{"formula": "rock salt MgO", "case": "fluorine–boron complex (F(O)–B(Mg)), charge +1, spin 1/2, about Cs symmetry, nucleus: Mg with 6 O at 2.04 to 2.11 Å and 1 B at 2.54 Å, 2.54 Å from the atom with the most spin, mean of 2 alike", "xc": "r²SCAN on HSE06 geometries", "remark": "the isotropic part lacks core polarization", "isotropic ²⁵Mg hyperfine coupling a [MHz]": -3.93, "axial ²⁵Mg hyperfine coupling b (A∥ = a + 2b) [MHz]": -0.14}